First-principles data

GGA-PBEsol predicts that rutile-type TiO₂ with 1 In on the Ti sublattice and 1 F on the O sublattice per 16-formula-unit cell (most stable of the configurations tested, unstressed, monoclinic Cm, axes as in ideal rutile with a ≤ b) (remark: not checked against measurements; functionals disagree on how polar it is; the cell is polar, so this may be a frozen ferroelectric's response; undoped rutile TiO2 comes out much too soft; includes local shifts around the defects) has an ionic polarization P_ion (nominal charges) of 10.2 μC cm⁻².
harmonic transition-state theory on RPBE//rev-vdW-DF2 gives the dissociation of Al(CH₃)₃* into Al(CH₃)₂* and CH₃* on the Al-terminated Al₃Ta(110) slab precovered by N(CH₃)₂ at 3.6 per nm² (supercell area of 1.4 nm²) (remark: the saddle has no imaginary mode on a rigid slab; the layer rearranges into a higher form than its reference, and a lower one may exist; the barrier may be too low, as DFT didn't follow the whole path; the saddle is mainly another motion than the bond's breaking) a log10(s_r) at 300 °C, with s_r the reactive sticking coefficient without blocking by the layer of -22.8.
RPBE on rescaled r²SCAN geometries gives Cl trapped at a vacancy of Si in CoSi (space group P2₁3) (Cl coordinated by 7 Co and 3 Si, vacancy formation energy included, Cl from HCl releasing H₂, removed Si referenced to elemental Si) (remark: not checked against measurements) a solution energy without ZPE correction of 5.54 eV and a heat of solution with the ZPE correction calculated in r2SCAN of 5.54 eV.
GGA-PBEsol gives adsorbed atomic N on the (110) surface of NiAl (space group Pm-3m) (unreconstructed, with the step along [1-11], on the vicinal (5 4 -1) surface with terraces 10.5 Å wide, one N per 9.9 Å of step, with N in the terrace's middle, bonded to 2 Ni of the terrace and 2 Al of the terrace) (remark: converged only to about 0.04 eV) a work function minus that of the bare surface of -0.04 eV.
RPBE on r²SCAN geometries gives W on Ta's site in amorphous Ta39Al14N47 (mean over sites) (remark: not checked against measurements; a learned potential made the glass) a formation energy of the substitutional atom, bulk W and Ta references of 1.48 eV.
DD-PBE0 on HSE06 geometries gives Hg at the Al position in alpha-Al₂O₃ (charge +2, spin 1/2, about C1 symmetry, nucleus: O with 3 Al at 1.84 to 1.96 Å and 1 Hg at 2.10 Å, 4.22 Å from the atom with the most spin) a ¹⁷O A_iso of -44.2 MHz, an anisotropic part b of the ¹⁷O hyperfine interaction (A∥ = a_iso + 2b) of -44.8 MHz, an e²qQ/h for ¹⁷O of -5.87 MHz and a Voronoi spin population of the atom of 0.252 electrons.
TASK predicts that C_Si associated with H near the interface of SiO₂ on 4H-SiC(112̄0) (4H-SiC side, 0.9 Å from interface no. 1) (remark: one site in one model; the same calculation in HSE06 missed its lab check) has an E(+1/-1) − E_V in terms of the 4H-SiC valence band edge of 1.16 eV.
HSE06 on r²SCAN+rVV10 geometries gives monoclinic (P21/c) Hf0.5Zr0.5O2 with S on 6.25% of the anion sites (stress-free, one quasi-random Hf16Zr16O60S4 cell) (remark: not checked against measurements) a calculated band gap E_g (counting any defect levels) of 3.43 eV.
PBE0-D3(BJ)/SMD//B3LYP-D4 with 12 explicit outer waters predicts that the acid ionization [Zr(C₂H₃O₂)₂(OH)₂(H₂O)](aq) ⇌ H⁺(aq) + [Zr(C₂H₃O₂)₂(OH)₃]⁻(aq) (ligand, in any protonation state: acetate) (remark: the same calculation in ωB97M-V/SMD missed its lab check; the method's mean absolute error on like measurements is 2.2 log units) has an acid dissociation exponent at 25 °C of 4.2.
r²SCAN predicts that an O atom (bonded to 3 Ga at 1.78 to 2.03 Å) in amorphous In-Ga oxide (In:Ga = 1:2) (defect-free, quenched sample 8) (remark: such values missed their lab check; a learned potential made the glass) has a ¹⁷O quadrupolar coupling constant C_Q of 5.27 MHz and an asymmetry parameter of the nuclear quadrupole interaction of 0.84.
r²SCAN predicts that GaAlAs₂:Be (P-4m2, [Be] = 6.8×10²⁰ cm⁻³, 6.25% of Ga sites) (long-range-ordered alloy, regularly spaced neutral dopants, constrained to the pristine r2SCAN cell, no SO coupling) (remark: not checked against measurements) has a carrier group velocity at the Fermi surface divided by that of the pristine host band, corrected for the array's zone folding of 0.99, a spectral weight of the unfolded band at the Fermi surface of 99 %, a Be contribution to the band at the Fermi level of 0.8 % and a projected weight of the undoped band on the atom to be replaced, at the Fermi surface of 0.9 %.
r²SCAN gives a defect pair of Be at the Ga position and a N vacancy defect in wurtzite GaN (charge +2, atom: Ga with 3 N at 1.86 to 1.87 Å, 2.3 Å from the defect) a net Bader charge on Ga in the ground state of 1.49 e and a Bader charge difference Δq of Ga (defective minus pristine crystal) of -0.12 e.
HSE gives amorphous gallium zinc oxide (1:1 Ga:Zn) with one O replaced by N (site: O, original bonds: O–Ga 1.85 Å, O–Ga 1.89 Å, O–Zn 1.97 Å) (remark: a learned potential made the glass; not checked against measurements, and a related check on crystals missed; a single hole may be bound too weakly; one site in one model) a (1+/0) defect level below the bottom of the conduction band of 1.70 eV and a (1+/0) defect level above the top of the valence band of 1.13 eV.
HSE gives an Ar interstitial defect in ordered InAs₀.₂₅P₀.₇₅ (space group P4̄3m) (atomically ordered alloy) a nearest-neighbor Ar-In distance (charge state +2) of 2.78 Å and a nearest-neighbor Ar-In distance (charge state 0) of 2.79 Å.
ωB97X-D3(BJ) predicts that the transition state of the gas-phase insertion SiH(N(CH3)2)3 + GeH2 → CH3N(CH3)Si(GeH3)(N(CH3)2)N(CH3)CH3 (singlet path) has a distance between the Si and H atoms of the bond being broken of 1.75 Å, a MBO of the breaking Si–H bond of 0.37, a forming Si–Ge bond length of 2.46 Å, a Si–Ge Mayer bond order (forming bond) of 0.70, a forming Ge–H bond length of 1.71 Å and a Ge–H Mayer bond order (forming bond) of 0.54.
RPBE predicts that Zr diffusion along the coincidence interface of Cu(111) with N-terminated WC-type TaN(0001) (matched at 4:3 surface cells, rotated by 30°, TaN strained by -0.6% and -0.6%) (remark: the same calculation in r2SCAN missed its lab check; an idealized interface; may depend on the cell's width) has a migration barrier of the Zr_Cu–V_Cu complex in the [1̄01] direction of 1.57 eV and a migration barrier of the Zr_Cu–V_Cu complex in the [12̄1] direction of 1.57 eV.
r²SCAN-D4/SMD//B3LYP-D4 gives HF₂⁻-induced Si-H bond rupture in the Si(GeH₃)₃-H cluster of SiGe, with NH₄⁺, in water (3 more waters included explicitly, 1 mol dm⁻³ etchant with its components already associated, proceeds associatively) (remark: this method missed its lab check) a Gibbs energy change ΔG for forming the prereaction complex from the separated reactants at 25 °C of 25.2 kJ/mol, a relative Gibbs energy of the intermediate adduct (25 °C, separated reactants taken as zero) of 64.1 kJ/mol, a ΔG_TS2 (Si-H breaking + H transfer, T = 25 °C, relative to the free reactants) of 79.3 kJ/mol and a ΔG of the product complex vs. separated reactants (25 °C) of -25.1 kJ/mol.
r²SCAN gives Mn at the Σ13 (510)[001] symmetric tilt grain boundary in bcc Mo (one solute atom per 0.76 nm²) (remark: only its sign was checked against measurements) a change in ideal work of separation per segregant atom, Rice-Wang thermodynamic model, segregant remaining at its as-fractured site (negative if embrittling) of -0.78 eV and a change in the Griffith work of interfacial separation due to the solute (solute left at the site where cleavage finds it) of -0.16 J/m^2.
ωB97M-V//ωB97X-D3(BJ) gives the gas-phase ligand metathesis Ti(CH₃CH(CH₃)O)4 + Si₂H₆ → TiH(CH₃CH(CH₃)O)3 + CH₃CH(CH₃)OSiH₂SiH₃ an Eckart tunneling correction factor for the highest transition state at 100 °C of 1, an Eckart tunneling correction factor for the highest transition state at 200 °C of 1, an Eckart tunneling correction factor for the highest transition state at 300 °C of 1 and an Eckart tunneling correction factor for the highest transition state at 400 °C of 1.
HSE gives Y at the Zr position in ordered Hf₀.₅Zr₀.₅O₂ (space group Pc) (polar orthorhombic phase, Hf and Zr in alternate (001) planes, charge 0, spin 1/2, about C1 symmetry, nucleus: Hf with 7 O at 2.03 to 2.28 Å, 4.53 Å from the atom with the most spin) (remark: a lower, rearranged state exists) a Voronoi spin population of the atom of 0.001 electrons, an atomic p spin population ρ_p (PAW sphere) of 0.001 electrons and an atomic d spin population ρ_d (PAW sphere) of -0.001 electrons.
r²SCAN predicts that Ga on Mg's site next to Ti on Mg's site in MgO (space group Fm-3m) (in its lowest form at each charge) (remark: the pair may not be bound; the supercell may bias an open shell's anisotropy; not checked against measurements) has a minimum principal component of the elastic dipole tensor, charge state +2, Fermi level at the valence band maximum (positive for expansion) of 2.0 eV, a middle of the three eigenvalues of the elastic dipole P, charge state q = +2, Fermi level pinned at the VBM, P > 0 for expansion of 4.0 eV and a maximum eigenvalue of the elastic dipole tensor P_ij for q = +2 and E_F = E_VBM (positive = expansive) of 4.8 eV.
r²SCAN predicts that an In atom (bonded to 4 O; 3.82 Å from the defect) at an O vacancy holding one H (charge +1; as H on metal; the missing O was bonded to 3 In and 1 Zn; nearest metals Zn at 1.8 Å, In at 2.2 Å, In at 2.3 Å, In at 2.8 Å and In at 2.9 Å) in amorphous In-Zn-O with In:Zn = 1:1 (remark: not checked against measurements; a learned potential made the glass; without the cell's charged background, about 0.2 eV higher per unit of positive charge; with the core hole its sign may differ) has an initial-state In 1s core-level shift (CLS) from the mean In binding energy in the defect-free film of -0.08 eV and an initial-state ΔBE(In 1s) vs. the same atom without the defect of -0.09 eV.
r²SCAN+rVV10 + harmonic transition-state theory on rescaled r²SCAN geometries and vibrations predicts that Br migration by the interstitial mechanism in TiAl3 (space group I4/mmm) (at rest Br takes a site of Al and pushes that atom out, in the fastest direction, within the (001) plane, under 1 bar each of HBr and H2, as if the solution stayed dilute and no compound formed) (remark: not checked against measurements; one saddle of the network is mostly a move of host atoms, with an assumed prefactor) has a log10 permeability in atoms/(m·s) at 100 °C of -67.1, a log10 permeability in atoms/(m·s) at 400 °C of -29.8 and a log10 permeability in atoms/(m·s) at 800 °C of -12.3.
r²SCAN predicts that Cr interstitial migration in CNb (space group Fm3̄m) has a q_Bader(Cr) at the transition state of 0.73 e, a μ(Cr) at the transition state of 0 Bohr magnetons, a V_rel (saddle point) of 17.5 Å^3, a nearest chromium-carbon distance at the transition state of 1.85 Å and a nearest chromium-niobium distance at the transition state of 2.02 Å.